## C3H12GaN (R3m, rhombohedral), under 2 GPa pressure
HSE06+D3 results
remark: doubtful
effective mass of electrons: 1.91 m₀

## TeO2 (Ima2, orthorhombic), +1.5% shear, axes [001] and [100]
DFT-PBEsol results
effective mass of electrons: 0.45 m₀

## Cs2H2Te (C2/c, monoclinic), +1% biaxial strain parallel to (010)
DFT-r2SCAN results
effective mass of electrons: 0.59 m₀

## NaBaHgBi (F-43m, cubic)
DFT-PBEsol results
effective mass of electrons: 0.15 m₀

## CO2 (Cmce, orthorhombic), under 1 GPa pressure
DFT-r2SCAN results
effective mass of electrons: 0.70 m₀

## Ag2Bi2ZrO4Se2 (I4/mmm, tetragonal)
DFT-PBEsol results
effective mass of electrons: 0.22 m₀

## wurtzite CdSe
optB88-vdW results
effective mass of electrons: 0.05 m₀
measured: electron mass 0.13 m_e (mean value)

## Cu2SO3 (P21/c, monoclinic), +1.6% biaxial strain parallel to (010)
r2SCAN-L results
effective mass of electrons: 2.02 m₀

## Nb3TeI7 (P3m1)
rev-vdW-DF2 results
effective mass of electrons: 0.79 m₀

## GaB3N4 (Imm2, orthorhombic), under 6 GPa pressure
rev-vdW-DF2 results
effective mass of electrons: 0.39 m₀

## Tl2GeSe3 (P-1, triclinic), -1.5% biaxial strain parallel to (001)
DFT-PBEsol results
effective mass of electrons: 0.27 m₀

## LiBi4Nb3O14 (C2/c, monoclinic), +3% shear, axes [001] and [010]
DFT (LDA) results
effective mass of electrons: 1.15 m₀

## Ba4CdO5 (I4/m, tetragonal), constrained to the Ba4SrO5 lattice
DFT-HSE06 results
effective mass of electrons: 0.39 m₀

## SrSbVO5 (P-1, triclinic), -3% biaxial strain parallel to (100)
DFT-r2SCAN results
effective mass of electrons: 2.77 m₀

## CsRbSn2O3 (R-3m), +2.4% shear strain between [1-100] and [0001]
r2SCAN-L results
effective mass of electrons: 0.33 m₀

## AuGaSe2 (Ibam, orthorhombic)
sX-LDA results
effective mass of electrons: 0.16 m₀

## NaAgMnTe2 (Cm, monoclinic)
DFT-PBEsol results
remark: doubtful
effective mass of electrons: 2.19 m₀

## La2STeH2 (P-3m1), +3% uniaxial strain along [1-100], other dimensions held
DFT-PBEsol results
effective mass of electrons: 0.33 m₀

## Ag3HfF7 (R3m, rhombohedral)
DFT-HSE06 results
effective mass of electrons: 0.61 m₀

## θ-Al2O3 (C2/m), +1.12% shear strain between [100] and [010]
DFT-HSE06 results
remark: doubtful: the differences between the cells may be largely numerical noise or rounding
effective mass of electrons: 0.38 m₀

## ScBiS3 (R3c, rhombohedral), +2% biaxial strain parallel to (0001)
DFT-HSE06 results
remark: doubtful
effective mass of electrons: 0.62 m₀

## SiCl4 (I-43m), at 2 GPa
PBEsol+D3(BJ) results
effective mass of electrons: 3.67 m₀

## InGa6N7 (R3m, rhombohedral), under uniaxial strain of -1% in the [1-100] direction
DFT-r2SCAN results
effective mass of electrons: 0.15 m₀

## Cu4B4TeSSe6 (P1, triclinic)
DFT-PBEsol results
effective mass of electrons: 0.40 m₀